With r²SCAN with independent particles and r²SCAN's gap, we obtain for B3Li (I-4m2, no. 119) an ε_∞ (IPA) of 9.25 and a polarization-dependent absorption edge shift of 0.27 eV. Calculations on Pt2RbS3 (R-3m, no. 166) with r²SCAN+rVV10 with independent particles and r²SCAN+rVV10's gap yield an ε_∞ (IPA) of 8.51 and a polarization-dependent absorption edge shift of 0.12 eV. Calculations on cubic cesium tin bromide (Pm-3m, no. 221) with r²SCAN+rVV10 with independent particles and HSE06's gap yield an ε_∞ (IPA) of 6.53, a polarization-dependent absorption edge shift of 0.00 eV and an optical absorption coefficient α at 589 nm of 13.82 per μm. With r²SCAN with independent particles and G0W0's gap, we obtain for Ba2TiSnO6 (Amm2) an ε_∞ (IPA) of 4.21, an Abbe number (ν_d) of 32.8, a polarization-dependent absorption edge shift of 0.25 eV and an optical absorption coefficient α at 230 nm of 12.66 per μm.